Ti3Te2 [I4/mmm, tetragonal]; HSE06+D3(BJ) (remark: doubtful: it includes the strain energy of another functional's geometry); energy of formation -0.63 eV/atom
RbClF [I4/mmm, tetragonal]; DFT (LDA) (remark: doubtful: it includes the strain energy of another functional's geometry); energy of formation -2.01 eV/atom
BaPtZnIn [R3m, rhombohedral]; DFT-PBEsol; energy of formation -0.53 eV/atom
PtBiAs [P213, cubic]; DFT-HSE06 (remark: doubtful: it includes the strain energy of another functional's geometry); energy of formation -0.46 eV/atom
ScSn3 [P63/mmc, hexagonal]; DFT-PBEsol; energy of formation -0.34 eV/atom
thortveitite-type cadmium pyrovanadate; DFT (LDA); energy of formation -2.13 eV/atom
TlCuF3 [I4/mcm]; DFT-HSE06 (remark: doubtful: it includes the strain energy of another functional's geometry); energy of formation -1.63 eV/atom
In2S2Se [R-3m, rhombohedral]; DFT (LDA) (remark: doubtful: it includes the strain energy of another functional's geometry); energy of formation -0.62 eV/atom
Pb5SnSe4S2 [P2/m, monoclinic]; LAK (remark: doubtful: it includes the strain energy of another functional's geometry); energy of formation -0.64 eV/atom
V4Co3Ru [Im-3m, cubic]; r2SCAN+rVV10; energy of formation -0.20 eV/atom
Cd3SbBr3 [Pm-3m, cubic]; DFT-r2SCAN; energy of formation -0.70 eV/atom
IrCo2AgAl4 [R-3m, rhombohedral]; SevenNet-l3i5 (machine-learned potential); energy of formation -0.55 eV/atom
MgAgInSeS2 [Cm, monoclinic]; DFT-r2SCAN; energy of formation -0.88 eV/atom
Hf3V2S10 [C2/m, monoclinic]; DFT-r2SCAN (remark: doubtful: it includes the strain energy of another functional's geometry); energy of formation -1.47 eV/atom
FeCo6Ga5 [Cmmm, orthorhombic]; PET-OMat-S (machine-learned potential); energy of formation -0.25 eV/atom
Mo2WVSe5Te3 [Pm]; rev-vdW-DF2; energy of formation -0.47 eV/atom
ordered Mg0.25Cd0.75O [Pmmm, orthorhombic]; DFT (LDA) (remark: doubtful: it includes the strain energy of another functional's geometry); energy of formation -1.63 eV/atom
KIrSe2 [R-3m, rhombohedral]; DFT-r2SCAN; energy of formation -0.77 eV/atom
ScZr4N4 [I4/m, tetragonal]; r2SCAN-L (remark: doubtful: it includes the strain energy of another functional's geometry); energy of formation -1.73 eV/atom
Nb2MoWPt2Al10 [Fmm2]; MS-B86bl (remark: doubtful: it includes the strain energy of another functional's geometry); energy of formation -0.46 eV/atom
Ba2NiP [R3m, rhombohedral]; DFT-HSE06 (remark: doubtful: it includes the strain energy of another functional's geometry); energy of formation -0.70 eV/atom
Pd2SeS3 [Pc]; DFT (LDA) (remark: doubtful: it includes the strain energy of another functional's geometry); energy of formation -0.39 eV/atom
Ba3Hf3As2P4 [P-1]; DFT (LDA) (remark: doubtful: it includes the strain energy of another functional's geometry); energy of formation -1.12 eV/atom
Sc10Ag8TlCd [I4/mmm, tetragonal]; vdW-DF2; energy of formation -0.26 eV/atom